Computed values

| crystal | symmetry | system | method | remark | surface energy per unit area [J m-2] |
|---|---|---|---|---|---|
| Co4Pd2Ni (11-20) | R3m | 6.4 Å film | MACE-MPA-0 (machine-learned potential) | - | 1.87 |
| YScIn2N4 (010) | P21/m | 5.0 Å film | DFT (PBEsol) | - | 2.05 |
| Ba3Zn4Ge2 (010) | C2/m | 6.6 Å film | DFT (r2SCAN) | - | 0.75 |
| Nb2Si (101) | I4/mcm | 7.8 Å film | DFT-LDA | doubtful: it includes the strain energy of another functional's geometry | 2.72 |
| ZrPtPd2 (001) | Cmcm | 6.9 Å film | DFT (PBEsol) | - | 1.82 |
| Sr2Ag (001) | Pnma | 11.1 Å film | hybrid DFT (HSE06) | doubtful: it includes the strain energy of another functional's geometry | 0.43 |
| SrCaCr2O8 (100) | I-4m2 | 11.1 Å film | PET-MAD-S 1.6 (machine-learned potential) | - | 0.35 |
| YScAuAg (110) | F-43m | 7.4 Å film | PET-MAD-S 1.6 (machine-learned potential) | - | 1.14 |
| KRuO3 | R-3m | (10-11) surface, 4.5 Å film | hybrid DFT (HSE06) | doubtful: it includes the strain energy of another functional's geometry | 0.33 |
| ScPtAgZn (110) | F-43m | 11.3 Å film | DFT (r2SCAN) | - | 1.13 |
| Ta2Al (001) | I41/amd | 6.5 Å film | rev-vdW-DF2 | doubtful: it includes the strain energy of another functional's geometry | 2.29 |
| MgMnRhPt | F-43m | (110) surface, 4.3 Å film | MACE-MPA-0 (machine-learned potential) | - | 1.43 |
| IrCo2 (11-20) | P-6m2 | 5.2 Å film | DFT (r2SCAN) | not the ground state | 2.62 |
| Sc6IrCo5 (010) | Cmmm | 6.6 Å film | DFT (r2SCAN) | - | 1.90 |
| Ge2Te2S | Cmc21 | (100) surface, 3.8 Å film | DFT (PBEsol) | - | 0.24 |
| Y3Pt | Pnma | (001) surface, 9.7 Å film | DFT (PBEsol) | - | 1.28 |